Calculated properties

Measurements on CdAs2 (I4122) find a formation enthalpy of -17.6 kJ/mol, or -0.0608 eV/atom (298.15 K). When CdAs2 [I4122] is calculated with DFT (PBEsol), the heat of formation is -0.04 eV atom⁻¹.